First-principles data

Crystal; Case; Functional; Remark; Lattice parameter a [Å]; Unit-cell edge length b [Å]; Lattice constant c [Å]; V/Z [Å^3]; Greatest deviation of any interaxial angle from 90° [°]
rutile TiO2 with 1 Ba for Ti and 2 F for O in 8 formula units; lowest arrangement found, stress-free, space group Imm2, the ideal rutile cell's axes a ≤ b; r2SCAN+rVV10; "not checked against measurements; the rutile cell is partly reconstructed"; 5.053; 5.053; 2.982; 37.19; 12.4